Calculated properties

formula, system, theory, remark, "log10 of the backward rate constant in s⁻¹, including ZPE correction, at 125 °C", "log10 of the backward rate constant in s⁻¹, including ZPE correction, at 400 °C"
"unsaturated bond on a Si atom bonded to three O atoms, close to the interface of SiO2 on Si0.75Ge0.25(110) strained to match Si", "4.3 Å into the amorphous SiO2 from interface 2, total charge 0, reaction: Si-H + HF → Si-F + H2", r²SCAN+rVV10 + transition-state theory with a kT/h prefactor, one path at one site in one model; the products have a lower arrangement; not checked against measurements, -18.2, -5.3
Si dangling bond back-bonded to three Si atoms near the HfO2/Si(001) interface, "0.7 Å into the Si from interface 2, the lower (001) face of Si against HfO2, total charge 0, reaction: Si• + H2O → Si-OH + H", HSE06 + transition-state theory with a kT/h prefactor, "one path at one site in one model; the bonds that change differ from those named; the released atom ends up bonded, not free; only one step of a longer route, starting from an intermediate; not checked against measurements", -7.0, 1.4
SiO2 on biaxially strained Si0.5Ge0.5(001) (in-plane lattice constant of Si), "Si dangling bond (backed by two Si and one Ge, a centre of the Pb family) near the interface, 0.9 Å into the Si0.5Ge0.5 from interface 1, total charge 0, reaction: Si-F + H2O → Si-OH + HF", HISS + transition-state theory with a kT/h prefactor, one path at one site in one model; not checked against measurements, 0.3, 5.7
"threefold-coordinated Ga atom with one dangling bond and three N neighbours, near the interface between Si3N4 and the polar faces of Al0.25Ga0.75N", "0.6 Å into the Al0.25Ga0.75N from interface 1, the metal face, (0001), of Al0.25Ga0.75N against Si3N4, total charge 0, reaction: Ga-H → bare Ga + H on a nearby anion", HSE06 + transition-state theory with a kT/h prefactor, one path at one site in one model; a route with other bond changes is lower; the products have a lower arrangement; not checked against measurements, 2.7, 7.1
regular Ge-Ge bond near the nitrogen-incorporated GeO2/Ge(001) interface, "1.1 Å into the Ge from interface 2, total charge 0, reaction: among the atoms of Ge-Ge + NH3, a step that breaks Ge-N, Ge-Ge and N-H and forms Ge-H, Ge-H, Ge-O and Ge-N", HISS + transition-state theory with a kT/h prefactor, "one path at one site in one model; a more direct path may be much lower; an end point may not be fully relaxed; more than one step, with one saddle converged; not checked against measurements", -0.3, 5.3
a Si dangling bond (backed by three O) near the interface of SiO2 on Si(001), "3.1 Å into the amorphous SiO2 from interface 1, total charge 0, reaction: Si• + NH3 → Si-NH2 + H", r²SCAN + transition-state theory with a kT/h prefactor, one path at one site in one model; the bonds that change differ from those named; the products have a lower arrangement; not checked against measurements, 10.1, 11.5